formula; symmetry; functional; remark; result
AgBi3O6; Cmc21; r2SCAN meta-GGA; -; g(EF) 0.17 per eV per atom
V12P7; P-6, #174; r2SCAN meta-GGA; metallic, and in good metals electrons carry most of the heat; "bulk modulus divided by modulus of rigidity 1.84; longitudinal wave speed cL 7.96 km/s; transverse speed of sound 4.47 km/s; mean acoustic wave velocity 4.98 km/s; Debye temperature 637 K; minimum lattice contribution to the thermal conductivity 1.7 W/(m·K)"
Zn2Rh4TiZr; P4/mmm, #123; r2SCAN meta-GGA; -; "electric field gradient Vzz at Zr 0.61 ×10²¹ V/m²; ηQ(Zr) 0.00; Zr NQCC (absolute value) 2.61 MHz; max. NQR freq. (Zr) 0.784 MHz; electric field gradient Vzz at Ti -0.26 ×10²¹ V/m²; ηQ(Ti) 0.00"
ScLuS2Br2; Pmm2, #25; r²SCAN+rVV10 shifted to the HSE06 gap; -; "direct absorption edge (α = 1 μm⁻¹) 3.60 eV; calculated absorption onset relative to the band gap 0.39 eV; direct absorption edge (α = 10 μm⁻¹) 3.87 eV; optical absorption coefficient for vertical transitions at a wavelength of 589 nm 0.00 per μm; ideal solar cell efficiency η (thickness L = 0.5 μm, direct absorption) 1.1 %"
C11H11BrN2O2; P21; r²SCAN+rVV10; -; "2p orbital population per N atom (occupied states) 3.7; centroid of the occupied N 2p PDOS (E_VBM = 0) -4.63 eV; 4p orbital population per Br atom (occupied states) 5.0; centroid of the occupied Br 4p PDOS (E_VBM = 0) -1.99 eV"
Sc4C5; Pbam; r2SCAN meta-GGA; -; "3d orbital population per Sc atom (occupied states) 1.8; band center ε_3d − EF of occupied Sc states -2.75 eV; 2p orbital population per C atom (occupied states) 3.3; band center ε_2p − EF of occupied C states -4.13 eV"
Al2PdTa3C; Fd-3m, #227; r2SCAN meta-GGA; -; calculated E_gap 0.00 eV
SrCaPtAu; F-43m; r2SCAN meta-GGA; -; "nearest-neighbour Ca–Pt distance 3.15 Å; nearest-neighbour Sr–Au distance 3.15 Å; nearest-neighbour Sr–Pt distance 3.15 Å"